[PET-OMat-S (machine-learned potential)] rock-salt hafnium mononitride, biaxially strained by -0.5% in the (001) plane: energy relative to the unstrained cell = 1.065 meV/atom, mean in-plane stress, positive in tension = -2.980 GPa